DFT results

According to r2SCAN+U, VFeHgO₄ (F-43m) has a net magnetization of 0.00 Bohr magnetons per atom. According to r2SCAN+rVV10, NiMg₃Sb (P2) has a formation energy from the elements of -0.21 eV per atom. At the r2SCAN level, Ga₇B₃ (Im-3) shows a formation energy from the elements of 0.24 eV per atom. According to r2SCAN, HfTbNa₃O₅ (P-1) has a formation energy from the elements of -2.91 eV per atom. According to HSE06, HfBiCl₇ (Pmc2₁) has a calculated smallest direct gap of 3.04 eV. At the r2SCAN level, TiSi₂N₄ (I-42d) shows a formation energy from the elements of -1.23 eV per atom. At the r2SCAN level, NbZr₂SrN₅ (C2/m) shows a calculated density of 5.96 g/cc, an E_compound − E_competing phases of 17 meV atom⁻¹, a cohesive energy of the solid of 6.35 eV per atom and a DOS at the Fermi level of 0.08 per eV per atom. According to r2SCAN, BeZn₄O₅ (P2₁/c) has a volume of 11.0 Å³/atom.